Formula; Space group; System; Method; Remark; Result
3C-SiC; F-43m; Ni on C's site, neutral, 1e20 defects/cm³; HSE06 (partly with r2SCAN force constants) + T-matrix and Boltzmann transport; "the same calculation in r2SCAN missed its lab check; may not be converged in the phonon mesh; from a small supercell, whose images affect the defect strongly"; "lattice thermal conductivity at 300 K (free paths limited by boundaries to 20 nm) 26.6 W/(m K); lattice thermal conductivity at 300 K (free paths limited by boundaries to 100 nm) 50.2 W/(m K); lattice thermal conductivity at 300 K (free paths limited by boundaries to 1000 nm) 70.2 W/(m K)"
gas-phase reaction PPh3 → PPh2 + Ph; -; -; a collision-limit estimate on CCSD(T)//PBE0-D3(BJ); not checked against measurements; "log10 of an upper bound on the high-pressure rate constant in s⁻¹ (200 °C) -16.9; log10 of an upper bound on the high-pressure rate constant in s⁻¹ (300 °C) -10.4; log10 of an upper bound on the high-pressure rate constant in s⁻¹ (400 °C) -5.7"
CrB-type HfAl; -; -; LAK; not checked against measurements; "ballistic conductance per area (across the (001) plane) 0.442 ×10¹⁵ S/m²; ballistic conductance per area (across the (100) plane) 0.833 ×10¹⁵ S/m²; ballistic conductance per area (across the (010) plane) 0.410 ×10¹⁵ S/m²; ballistic conductance per area (across the (110) plane) 0.816 ×10¹⁵ S/m²; ballistic conductance per area (across the (101) plane) 0.747 ×10¹⁵ S/m²; ballistic conductance per area (across the (011) plane) 0.436 ×10¹⁵ S/m²"
aqueous [Hg(C5H7O2)(H2O)]⁺; -; "linear, singlet, ligand bound by 1 C; ligand, in any protonation state: acetylacetonate"; ωB97M-V/SMD//B3LYP-D4 with no outer waters; -; "Wiberg bond order from Hg to the ligand's C 0.68; Wiberg bond order from Hg to water 0.20"
a-InGaZnO4 (6.9 OH/nm²); -; reaction O-H* + HfCl4 → O-HfCl3* + HCl, supercell area 1.16 nm², p_gas = 10 Pa; transition-state theory on ωB97M-V//r2SCAN+rVV10; "r2SCAN+rVV10 missed its lab check on sticking probabilities; includes a rearrangement of the surface; one patch of a glass that a learned potential made; the adsorbed molecule has a nearly broken bond; the slab has a lower form"; "log10 of the net rate per site in s⁻¹, ignoring competing reactions (150 °C) -5.9; log10 of the net rate per site in s⁻¹, ignoring competing reactions (250 °C) -2.3; log10 of the net rate per site in s⁻¹, ignoring competing reactions (350 °C) 0.1; log10 of the net rate per site in s⁻¹, ignoring competing reactions (450 °C) 1.9"
isolated Cu adatom on Cu(111) with 0.25 ML of Sn substituted into the surface layer; -; -; r2SCAN+rVV10; "this method missed its lab check on metal adatoms; the added element's arrangement is assumed"; adsorption energy from the free atom (negative if bound) -3.149 eV
alpha-Al2O3; -; Be_Al center, minimum-energy configuration at every charge state; HSE06; "the supercell may bias an open shell's anisotropy; not checked against measurements"; "lowest principal value of the elastic dipole (positive if it expands the crystal) (charge +1, Fermi level at the valence band top) -3.2 eV; middle principal value of the elastic dipole (positive if it expands the crystal) (charge +1, Fermi level at the valence band top) -2.3 eV; highest principal value of the elastic dipole (positive if it expands the crystal) (charge +1, Fermi level at the valence band top) 12.5 eV"
titanium silicide TiSi2; Fddd, orthorhombic; Cl at a vacancy trap on the Si sublattice, 5 Ti and 9 Si around Cl, counting Si vacancy formation relative to pure Si, Cl supplied by HCl with loss of H2; PBEsol on rescaled r2SCAN geometries; not checked against measurements; "solution energy (without zero-point energy) 2.02 eV; solution energy (with zero-point energy from r2SCAN) 2.01 eV"
the gas-phase dissociation CF3CF2CHF2⁺ → CF3CF2CHF⁺ + F; -; parent molecule: 1,1,1,2,2,3,3-heptafluoropropane; ωB97M-V//ωB97X-D3(BJ); not checked against measurements; dissociation energy at 0 K 2.74 eV
amorphous SiO2 with 4.1 OH per nm²; -; "reaction O-H* + RuO4 → O-RuO3(OH)* at a full inhibitor layer of octylphosphonic acid (bound by OctPO3H2 + OH* → PC8H18O3* + H2O; 4.1 per nm²), less one molecule per cell,, 1.45 nm² cell, gas at 10 Pa"; transition-state theory on r2SCAN+rVV10; "not checked against measurements; an unconfirmed saddle; one patch of a glass that a learned potential made; the reference layer relaxed to a lower form; the slab has a lower form; with estimated vibrations"; "log10 of the prefactor of the reaction from the adsorbed state in s⁻¹ (250 °C) 11.2; log10 of the rate constant of the reaction from the adsorbed state in s⁻¹ (250 °C) -1.2"
amorphous GaZnO_x (Ga/Zn = 2/1); -; "O atom (bonded to 2 Ga and 1 Zn; 2.78 Å from the defect) at an O vacancy (charge 0; the missing O was bonded to 2 Ga and 1 Zn; nearest metals Ga at 1.5 Å, Ga at 1.7 Å, Zn at 2.2 Å, Ga at 3.2 Å and Ga at 3.3 Å)"; HSE06 on r2SCAN geometries; "such values missed their lab check; a learned potential made the glass"; quadrupole coupling C_Q of ¹⁷O 4.00 MHz
SiH2Cl(ads) on (Ni,Si)-terminated NiSi(111) with CH2CHCH2(ads) already present at 1.7 nm⁻²; -; A = 1.16 nm²; RPBE//rev-vdW-DF2; the same calculation in rev-vdW-DF2 missed its lab check on clean surfaces; "formation energy (against SiH4(g), HCl(g) and H2(g)) -1.15 eV; change in adsorption energy from the clean surface (positive if weaker) 0.03 eV"